DFT results

[DD-PBE0 on HSE06 geometries] m-HfO2, In–Nb defect pair (InHf–NbHf), charge +1, spin 1/2, about C1 symmetry, nucleus: Hf with 7 O at 2.04 to 2.23 Å, 2.23 Å from the atom with the most spin: local spin population from Voronoi analysis = -0.012 electrons